DFT results

Calculations on In₃AsS₂ (Immm, #71) with HSE06 yield an elastic Debye temperature θ_D of 273.3 K.

Calculations on NiAuIn4 (P4/mmm) with PBEsol yield an elastic Debye temperature θ_D of 223.0 K.

Calculations on Ga4AlP4As (Imm2) with MACE-MPA-0 (machine-learned potential) yield an elastic Debye temperature θ_D of 390.8 K.

Calculations on Rh₂Sn₃Pb (Fmm2, #42) with PBEsol yield an elastic Debye temperature θ_D of 269.0 K.

With PET-MAD-S 1.6 (machine-learned potential), we obtain for ordered Ga₀.₂Al₀.₈As (Cm, #8) an elastic Debye temperature θ_D of 367.2 K.

With PBEsol, we obtain for Lu₂NS (R3m, #160) an elastic Debye temperature θ_D of 399.9 K.

With PBE0, we obtain for ordered Mg₀.₂₅Cd₀.₅Hg₀.₂₅Te (Pm, #6) an elastic Debye temperature θ_D of 163.9 K.

Calculations on ordered Ga₀.₅Al₀.₅P₀.₂₅Sb₀.₇₅ (Cm, #8) with PET-OMat-S (machine-learned potential) yield an elastic Debye temperature θ_D of 289.5 K.

With PBEsol, we obtain for CaAg2S2 (P-3m1) an elastic Debye temperature θ_D of 292.9 K.

With Stillinger-Weber (force field), we obtain for ordered Zn₀.₅Hg₀.₅Se₀.₂₅S₀.₅Te₀.₂₅ (Pm, #6) an elastic Debye temperature θ_D of 223.6 K.

Calculations on Sr₂WCO₆ (P-1, #2) with PBEsol (remark: doubtful) yield an elastic Debye temperature θ_D of 387.5 K.

Calculations on Nb₂Ru (I4/mmm, #139) with HSE06 yield an elastic Debye temperature θ_D of 358.4 K.

Calculations on MgAg2SiS4 (I-4) with PBEsol yield an elastic Debye temperature θ_D of 259.6 K.

With PBEsol, we obtain for YAgS₂ (Pmm2, #25) an elastic Debye temperature θ_D of 284.0 K and a ⟨v_F⟩ of 3.186 10⁵ m/s.

With PBEsol, we obtain for Ta₂CSi (Pmc2₁, #26) an elastic Debye temperature θ_D of 363.8 K.

Calculations on Ga2TeSSe (Cc) with PET-OMat-S (machine-learned potential) yield an elastic Debye temperature θ_D of 197.1 K.

With SevenNet-l3i5 (machine-learned potential), we obtain for Hf₈Ag₂CuNi (I4/mmm, #139) an elastic Debye temperature θ_D of 187.1 K.

Calculations on V6Mo3ZnRu2 (Immm) with PBEsol yield an elastic Debye temperature θ_D of 472.8 K.

Calculations on TiNbN₂ (Pmma, #51) with PBEsol yield an elastic Debye temperature θ_D of 765.1 K.

Calculations on HgZn2S3 (P63mc) with PBEsol yield an elastic Debye temperature θ_D of 258.9 K.

With PBEsol, we obtain for CsLiHgS₂ (I-4m2, #119) an elastic Debye temperature θ_D of 197.8 K.

Calculations on NaLiBe2Sb2 (P-3m1) with PBEsol yield an elastic Debye temperature θ_D of 298.5 K.

Calculations on ordered BeS₀.₂Se₀.₈ (R3m, #160) with PBEsol yield an elastic Debye temperature θ_D of 485.9 K.

Calculations on B20 iron monosilicide with PBEsol yield an elastic Debye temperature θ_D of 717.6 K. Experiment gives it a Debye temperature of 680 K (B20, from elastic constants).